DFT results

aluminum nitride, aluminum-site vacancy (VAl), charge -2, spin 1/2, about Cs symmetry, nucleus: Al with 4 N at 1.80 to 1.93 Å, 3.76 Å from the atom with the most spin, mean of 4 alike by PBEsol on HSE06 geometries → aluminum-27 nuclear quadrupole coupling eQV_zz/h -8.76 MHz, net unpaired spin inside the atomic Voronoi polyhedron 0.001 electrons
α-Al2O3 (R-3c), C on Al's site next to a vacancy of Al, charge -1, spin 1/2, about C1 symmetry, nucleus: Al with 6 O at 1.89 to 1.95 Å, part of the defect, 5.84 Å from the atom with the most spin by HSE06 → aluminum-27 nuclear quadrupole coupling eQV_zz/h 3.97 MHz, EFG asymmetry parameter η 0.01, net unpaired spin inside the atomic Voronoi polyhedron 0.000 electrons